Calculated properties

TaCa2Te4 in P1
functional: r²SCAN
net magnetic moment: 0.00 μB/atom

Sn5AuGe in P3m1
functional: r²SCAN
density: 6.88 g/cm³
energy above competing phases: 38 meV/atom
cohesive energy: 3.38 eV/atom
states at Fermi level: 0.19 per eV per atom

Al3CuO6 in P-3m1
functional: r²SCAN
calculated band gap: 1.13 eV

TaSbO5 in P-1, non-spin-polarized
functional: r²SCAN+rVV10
volume: 11.7 Å³/atom

Bi15Mn7Ca38N15 in P4/mmm
functional: r²SCAN+rVV10
largest atomic moment: 3.70 μB
magnetisation: 0.00 T
lead of parallel spins over the best other order: -208 meV per magnetic atom

NiCo8Ge(010) slab in Cmmm
functional: r²SCAN
surface energy: 1.77 J/m2

Ru2Si in Pnma
functional: r²SCAN
net magnetic moment: 0.00 μB/atom

Sr3Co2Ni4P6 in Immm, (010) surface
functional: r²SCAN
surface energy: 0.90 J/m2